Computed values

| crystal | system | theory | remark | atoms-in-molecules (AIM) charge on the Si undergoing attack [e] | Bader charge of the molecule-derived attacking H [e] |
|---|---|---|---|---|---|
| fluorosilicate glass (SiOF) with 7% F (modelled as Si36F8O68) | reaction Si-F + H2 → Si-H + HF of one molecule with one Si-F bond, at one 1.59 Å bond picked for a low transition state, with the attacked Si bonded to F at 1.59, O at 1.60, O at 1.60 and O at 1.62 Å, and the leaving F to 1 Si, in the product | r2SCAN+rVV10 | the glass is a bond-switching model | 3.12 | -0.65 |